{"compound": "tetragonal Ta5Mn4Ni", "space_group": "P4/mmm, tetragonal", "system": "at 16 GPa", "method": "r2SCAN meta-GGA", "length of lattice vector a [angstrom]": 2.996, "lattice parameter c [angstrom]": 14.92, "density ρ [g/cc]": 14.67, "mean NN distance [angstrom]": 2.586, "shortest Ta–neighbor distance in the first coordination shell [angstrom]": 2.575, "maximum distance from Ta to its first-shell neighbors [angstrom]": 2.600}